Simulation summary

[r²SCAN+SOC] Ta3W4Mo (P4/mmm), niobium replacing tantalum (NbTa) (site 2 of 2), substituted fraction x = 1/12 (remark: doubtful: it includes the strain energy of another functional's geometry): substitution energy = 0.2 eV
[r2SCAN] Ti5As2S (Pbam), selenium replacing sulfur (SeS), substituted fraction x = 1/4: substitution energy = 1.2 eV
[vdW-DF2] Rh2CuAl (P4/mmm), mercury replacing aluminum (HgAl), substituted fraction x = 1/8 (remark: doubtful: it includes the strain energy of another functional's geometry): substitution energy = 2.6 eV
[r2SCAN] SrAuP (P-6m2), Ba substituting for Sr (site 1 of 2), 1 in 12: substitution energy = 0.1 eV
[SG4] Hf2Ge (I4/mcm), antimony replacing germanium (SbGe), substituted fraction x = 1/8: substitution energy = 0.9 eV
[SevenNet-l3i5 (machine-learned potential)] D03 Fe3Ga (Fm-3m), arsenic replacing iron (AsFe) (next to 4 Fe and 4 Ga), substituted fraction x = 1/24: substitution energy = 0.9 eV
[HSE06] L12 Pt3Sn (Pm-3m), tungsten replacing tin (WSn), substituted fraction x = 1/8 (remark: doubtful): substitution energy = 1.5 eV
[LDA] LiMnSb (P4/nmm), Sn substituting for Sb, 1 in 8 (remark: doubtful: it includes the strain energy of another functional's geometry): substitution energy = 1.0 eV
[r²SCAN+SOC] La2AsSe (I41/amd), Sb substituting for As, 1 in 8 (remark: doubtful: it includes the strain energy of another functional's geometry): substitution energy = 0.9 eV
[SCAN+rVV10] Pd2P (Fm-3m), zinc replacing palladium (ZnPd), substituted fraction x = 1/16 (remark: doubtful: it includes the strain energy of another functional's geometry): substitution energy = 0.6 eV
[PBEsol] La2Pd4ZnAl3 (C222), Ba substituting for La, 1 in 8: substitution energy = 1.0 eV
[PBEsol] LaPtBN (P4/nmm), Zr substituting for La, 1 in 8: substitution energy = 1.2 eV